{"formula": "W (bcc) sigma-5 (310)[001] symmetric tilt boundary containing Cu", "case": "W-site substitution at the loosest site, GB area per solute 0.79 nm²", "xc": "r2SCAN", "remark": "this method missed its lab check", "impurity segregation energy with respect to the substitutional position in bulk W (negative = attractive) [eV]": -0.19}